r²SCAN predicts that Ni on Mo's site in MoSi2 (I4/mmm) (remark: not checked against measurements) has a formation energy relative to that of Ni's most stable site (extreme Mo-rich limit, where a native defect costs no energy) of 4.34 eV, a formation energy relative to that of Ni's most stable site (extreme Si-rich limit, where a native defect costs no energy) of 0.00 eV and a formation energy relative to that of Ni's most stable site (chemical potentials midway between their two extremes) of 0.00 eV. r²SCAN gives Al-site Ni in niobium trialuminide (I4/mmm, #139) (the 2b Al site, D022 structure) (remark: not checked against measurements; it's magnetic in only some functionals) a formation energy relative to that of Ni's most stable site (extreme Al-rich limit, where a native defect costs no energy) of 2.53 eV, a formation energy relative to that of Ni's most stable site (extreme Nb-rich limit, where a native defect costs no energy) of 0.59 eV and a formation energy relative to that of Ni's most stable site (chemical potentials midway between their two extremes) of 0.59 eV.